Calculated properties

bare RuAl (110) substrate, surface Al atom (bonded to 6 Ru and 3 Al, and to 2 C of the adsorbate; 0.3 Å below the adsorbate-free surface's top heavy atom) beside reacted HfCp(NMe2)3 (split into C11H22HfN3 (on Al and Ru) and H (on Ru)), areal coverage of 1.00 per square nanometer by RPBE ΔSCF on r2SCAN+rVV10 geometries (remark: its lab check passed, but had no case like this; other products may be lower) → Al 2p3/2 binding energy shift relative to the substrate peak 0.30 eV
pristine α-Al₂O₃(0001), surface Al atom (bonded to 3 O, and to F of the adsorbate; 0.4 Å above the adsorbate-free surface's top heavy atom; one of 2 alike) beside reacted NF3 (split into NO (with O from the slab, with no bond to the surface) and 3 × F (on Al)), areal coverage of 0.73 per square nanometer by r2SCAN ΔSCF on r2SCAN+rVV10 geometries (remark: its lab check passed, but had no case like this; other products may be lower) → Al 2p3/2 binding energy shift relative to the substrate peak -0.52 eV, ΔBE_initial(Al 2p3/2) vs. substrate peak -1.07 eV, core-hole screening contribution to the Al 2p3/2 BE shift relative to the substrate signal 0.55 eV
bare NiAl (110) substrate, surface Al atom (bonded to 6 Ni and 2 Al, and to F of the adsorbate; 0.1 Å above the adsorbate-free surface's top heavy atom) beside reacted hexafluorobutadiene (split into 2 × F (on Al) and C4F4 (on Al and Ni)), areal coverage of 1.08 per square nanometer by PBEsol ΔSCF on r2SCAN+rVV10 geometries (remark: its lab check passed, but had no case like this; other products may be lower) → Al 2p3/2 binding energy shift relative to the substrate peak 0.41 eV
bare AlN(10-10), surface Al atom (bonded to 3 N, and to C of the adsorbate; 0.1 Å above the adsorbate-free surface's top heavy atom; one of 2 alike) beside reacted InMe3 (split into CH3In (on N) and 2 × CH3 (on Al)), coverage 1.08 per nm² by r2SCAN ΔSCF on r2SCAN+rVV10 geometries (remark: its lab check passed, but had no case like this; other products may be lower) → Al 2p3/2 binding energy shift relative to the substrate peak 0.01 eV, ΔBE_initial(Al 2p3/2) vs. substrate peak -0.07 eV, core-hole screening contribution to the Al 2p3/2 BE shift relative to the substrate signal 0.08 eV